Computed values

| formula | symmetry | case | theory | remark | result |
|---|---|---|---|---|---|
| Cu | Fm-3m, no. 225 | substitutional Mn-Cl pair (both on Cu sites), supercell with 108 lattice sites | DFT (r2SCAN) | this method missed its lab check on indium's pairs in Cu and Ag | binding energy (of the most stable configuration found, positive if they attract) 0.074 eV |
| Ru | P63/mmc | Si-Si pair (Si on Ru's site), 96-site supercell, 2.92 Å apart, on lattice sites 2.71 Å apart, sharing 4 host neighbours | DFT (r2SCAN) | this method missed its lab check on indium's pairs in Cu and Ag; the interaction reaches far, so further shells and periodic images may matter | binding energy (positive if they attract) -0.145 eV |